F segregated to the coincidence interface between Rh(111) and N-terminated wurtzite AlN(000-1), 1 solute per 0.75 nm², 4:3 surface unit cell match, twist angle 30°, AlN strain -0.1% and -0.1% by RPBE (remark: not checked against measurements; an idealized interface, with no sites tried inside the AlN) → segregation energy from a substitutional site in bulk Rh (negative if bound) (most stable site) -1.64 eV
monoclinic hafnium dioxide, substitutional Cr impurity at the Hf site, charge -2, spin 2, about C1 symmetry, nucleus: O with 3 Hf at 2.06 to 2.15 Å, 2.71 Å from the atom with the most spin by PBEsol on HSE06 geometries (remark: the sign means little, as η is near 1) → quadrupole coupling eQVzz/h of ¹⁷O -0.74 MHz